Calculated properties

compound  system  theory  remark  shift of the vacuum level by the adsorbate (relative to the adsorbate-free surface) [eV]
amorphous SiO2 surface at a coverage of 4.1 OH per nm²  adsorbed product of the step O-H* + O-VOCl2* → (O)2VOCl* + HCl (earlier: VOCl3 binds at O-H and loses Cl as HCl), adsorption density 0.69 nm⁻²  r2SCAN on r2SCAN+rVV10 geometries  one small patch, and a learned potential made the glass; the surface is metastable, as it has a lower form; the product may have lower forms  0.23
fluorinated m-HfO2(-111) at a coverage of 18.3 F atoms nm⁻²  intact adsorbed SiHMe3, adsorption density 0.76 nm⁻²  r2SCAN on r2SCAN+rVV10 geometries  the surface is metastable, as it has a lower form; a bond of the surface opens  -0.60
hydroxylated α-Al2O3(0001), with 15.3 bridging OH per nm²  intact adsorbed ZrCp(NMe2)3, coverage 0.73 per nm²  r2SCAN on r2SCAN+rVV10 geometries  -  0.25